Computed values

Compound, Symmetry, System, Method, Remark, Energy of substitution [eV]
HfZrAsP, "P-6m2, no. 187", "P-site Cl (Cl(P)), sublattice concentration 1/8", GGA-PBEsol, -, 1.96
SrFe2P4, I4/mmm, "S substituting for P, 1 in 16", HSE, -, 0.33
Ga2S3, "I4_1md, no. 109", "Ga-site Al (Al(Ga)), sublattice concentration 1/16", HSE, -, -1.00
Sn2TiO4, "P4_2/mbc, no. 135", "Sn-site Au (Au(Sn)), sublattice concentration 1/8", GGA-PBEsol, -, 2.51
1T-TiS2, -, "Ti-site Na (Na(Ti)), sublattice concentration 1/9", LDA, doubtful: it includes the strain energy of another functional's geometry, 5.10
Mg6ZrS8, "I4/mmm, no. 139", "S-site P (P(S)) (6-fold site), sublattice concentration 1/16", GGA-PBEsol, -, 3.14
In2Si2O7, "Fd-3m, no. 227", "In-site Cd (Cd(In)), sublattice concentration 1/8", GGA-PBEsol, -, 2.37
Pb3Sn3S4Se2, "P-1, no. 2", "Sn-site Au (Au(Sn)) (next to 3 S and 3 Se), sublattice concentration 1/9", LDA, doubtful: it includes the strain energy of another functional's geometry, 2.22
D019 MoCo3, -, "Mo-site W (W(Mo)), sublattice concentration 1/6", r²SCAN, -, -0.10
In3Ga3S2Te4, "Cm, no. 8", "S-site P (P(S)) (site 1 of 2), sublattice concentration 1/6", rVV10, doubtful, 1.56
Ti3In, "Pm-3m, no. 221", "In-site Au (Au(In)), sublattice concentration 1/8", rev-vdW-DF2, -, -0.70
Ti4MoBi, "C2/m, no. 12", "Bi-site Pb (Pb(Bi)), sublattice concentration 1/6", rev-vdW-DF2, doubtful: it includes the strain energy of another functional's geometry, 0.13
LiLa2FeO6, "R-3, no. 148", "Fe-site S (S(Fe)), sublattice concentration 1/4", r²SCAN, not the ground state, 0.77
La2Sc, "R32, no. 155", "La-site Sr (Sr(La)) (next to 6 La and 6 Sc), sublattice concentration 1/16", r²SCAN, -, 0.63
Ga2AlB3As6, P1, "Te substituting for As (site 5 of 6), 1 in 24", HSE, doubtful: it includes the strain energy of another functional's geometry, 1.75
Cs2Ni3S4, "P6_3/mmc, no. 194", "Ni-site Li (Li(Ni)), sublattice concentration 1/12", MACE-MPA-0 (machine-learned potential), -, -0.61
Se2Cl, "C2/m, no. 12", "Se-site Sb (Sb(Se)) (3-fold site), sublattice concentration 1/24", r2SCAN+D3(BJ), -, -0.56
pyrite-type SiN2, -, "Si-site Mo (Mo(Si)), sublattice concentration 1/16", GGA-PBEsol, -, 5.40
Cu2I3, "Cc, no. 9", "Cu-site Hg (Hg(Cu)) (site 2 of 2), sublattice concentration 1/12", r2SCAN+SOC, doubtful: it includes the strain energy of another functional's geometry, -0.33
SrGe3, "I4/mmm, no. 139", "Ge-site Ga (Ga(Ge)) (site 2 of 2), sublattice concentration 1/24", optB88-vdW, doubtful: it includes the strain energy of another functional's geometry, -0.09
Ti5RuFe4, "P4/mmm, no. 123", "Ti-site Nb (Nb(Ti)) (site 1 of 3), sublattice concentration 1/20", r²SCAN, -, 0.87
VPt3, "Pm-3m, no. 221", "vanadium-site Mn (Mn(V)), sublattice concentration 1/8", MACE-MPA-0 (machine-learned potential), -, -0.05
Sc3Co8Sn, P3m1, "Fe substituting for Co (site 1 of 4), 1 in 24", r2SCAN+rVV10, doubtful: it includes the strain energy of another functional's geometry, -0.05
GeS, "Amm2, no. 38", "Ge-site Sn (Sn(Ge)) (4-fold site), sublattice concentration 1/12", MACE-MPA-0 (machine-learned potential), doubtful: it includes the strain energy of another functional's geometry, -0.39
Mg2CdSe3, "Cc, no. 9", "Se-site P (P(Se)) (site 2 of 3), sublattice concentration 1/18", HSE, doubtful: it includes the strain energy of another functional's geometry, 3.08
ZrTaS2Te2, "P3m1, no. 156", "Ta-site Nb (Nb(Ta)), sublattice concentration 1/4", LDA, doubtful: it includes the strain energy of another functional's geometry, -0.20
Hf3Ta2NbC6, "P3m1, no. 156", "Hf-site Ti (Ti(Hf)) (site 2 of 3), sublattice concentration 1/9", GGA-PBEsol, -, 0.32
Ta3NbMoS10, "Cm, no. 8", "S-site Se (Se(S)) (site 7 of 10), sublattice concentration 1/30", HSE06+D3(BJ), "doubtful: the cells may differ in a second way, such as a distortion that only some of them made, so their differences needn't come from the stated change", 0.51
CuHf2Bi3, "P-4m2, no. 115", "Cu-site Zn (Zn(Cu)), sublattice concentration 1/4", PET-OMAD-S (machine-learned potential), -, -0.39
Ge3N4, I41/amd, "Pt substituting for Ge (6-fold site), 1 in 12", HSE, doubtful: it includes the strain energy of another functional's geometry, 1.37
LaPdZnGe2, "I-4m2, no. 119", "Zn-site Ga (Ga(Zn)), sublattice concentration 1/5", HSE, -, 0.16
A15 Mo3Ge, -, "Ge-site Ta (Ta(Ge)), sublattice concentration 1/8", GGA-PBEsol, -, 1.19